First-principles data

Formula, System, Functional, Remark, Initial-state ΔBE(In 1s) vs. the In mean in the defect-free film [eV], Initial-state indium 1s core-electron binding energy minus that of the same atom without the defect [eV]
a-InGaZnO4 at a low density of 4.75 g/cm³, "In atom (with a share of the trapped electrons; neighbours O at 2.11, 2.13 and 2.21 Å; nearest metal Zn at 2.53 Å; 1.99 Å from the defect) at an O vacancy (charge 0; the missing O was bonded to 1 In and 2 Zn; nearest metals In at 2.0 Å, Zn at 2.2 Å, Zn at 2.6 Å, Ga at 3.1 Å and Ga at 3.3 Å)", r2SCAN, not checked against measurements; a learned potential made the glass; includes a lasting rearrangement of the glass; with the core hole its sign may differ, 0.04, 0.49